Calculated properties

SG4 predicts that Pt substituting for Ni (6-fold site) in Ni2AuSe3 (P-3m1) (1 in 12) has a density of states within about 0.4 eV of the Fermi level of 0.392 states/eV per atom.
HSE gives cubic Hf3ZrO (Pm-3m) an energy of formation of -1.0 eV/atom.
r²SCAN predicts that a neutral Al vacancy defect (VAl) (9-fold site) in trigonal Sc3NiAl5 (P31m) (27-atom supercell) has a density of states within about 0.4 eV of the Fermi level of 0.418 states/eV per atom.
r²SCAN predicts that the (10-10) surface of GaAl2As3 (P63mc) (3.5 Å film) has an ionization energy of 5.8 eV.